DFT-PBE gives the lanthanum nickel lithium antimonide La2NiLiSb4 (P-4m2, #115) (+2% biaxial strain in the (100) plane) a lattice constant c of 10.32 Å, a density of 6.677 g/cm³, a mean distance to the nearest neighbour of 2.931 Å, a shortest distance from Ni to its first shell of neighbours of 2.618 Å, a longest distance from Ni to its first shell of neighbours of 2.654 Å and a strain normal to the (100) plane of -1.341 %.

DFT-PBE predicts that the lanthanum cerium bromide LaCeBr6 (P-6, #174) (-1% uniaxial strain along [11-20]) has a lattice constant c of 4.453 Å, a density of 4.936 g/cm³, a mean distance to the nearest neighbour of 3.083 Å, a shortest distance from Br to its first shell of neighbours of 3.071 Å, a longest distance from Br to its first shell of neighbours of 3.731 Å and a mean transverse strain of 0.245 %.